compound  symmetry  method  calculated band gap Eg [eV]
SrLaAgH6  I4mm, tetragonal  r2SCANh  1.61